formula & symmetry & theory & V/N [A^3/atom] \\
\hline
Ca₄RuIrRh₂N₄ & No. 69 & PET-MAD-S 1.6 (machine-learned potential) & 16 \\